Q: What does r2SCAN+rVV10 give for CsTaW3Te2S6 [P63/mmc]?
A: The enthalpy of formation is -0.92 eV atom⁻¹.

Task: estimate the HSEsol result for Fr2Si4O9 [P63/m].
Answer: theoretical energy band gap 6.47 eV

Task: estimate the r2SCAN meta-GGA result for Ca2Pd5O12 [P-1].
Answer: enthalpy of formation -1.11 eV atom⁻¹

Task: estimate the GGA-PBEsol result for RbNi2P4 [I4/mmm].
Answer: crystal density 4.51 g/cc, E_hull (compound itself excluded from the hull) 62 meV atom⁻¹ and electronic density of states at the Fermi level N(E_F) 0.49 per eV per atom

Q: What does r2SCAN+D4 give for the (001) BiCdO2Br surface [Amm2] (remark: may be polar)?
A: The γ_surf is 0.83 J m⁻².

Q: What does HSE06 hybrid DFT give for LiSbS2 [Pnma]?
A: The theoretical energy band gap is 2.40 eV.

Task: estimate the r2SCAN meta-GGA result for Sc5Co4Ni4Si2 [I41/a].
Answer: shear modulus of elasticity 67 GPa and modulus of elasticity 175 GPa

Q: What does r2SCAN meta-GGA give for the (10-11) NaPt3AgB surface [P6/mmm]?
A: The workfunction is 4.30 eV.

Task: estimate the RPA, on RPBE's structures result for the (110) ScAg3Hg4 surface [Im-3m] (sites: 1) (remark: relaxed again to a volume 9% larger than its try's).
Answer: RPA adsorption energy of H -0.02 eV

Q: What does r2SCAN meta-GGA give for manganese monogermanide [P213]?
A: The volume is 14.3 Å^3/atom.

Q: What does r2SCAN+rVV10 give for SnNb7S16 [Pmma]?
A: The crystal density is 4.43 g/cc, the E_hull (compound itself excluded from the hull) is 69 meV atom⁻¹ and the E_coh per atom is 5.24 eV atom⁻¹.

Task: estimate the r2SCAN meta-GGA result for NaLiLa4Co2O12 [P-1].
Answer: enthalpy of formation -2.53 eV atom⁻¹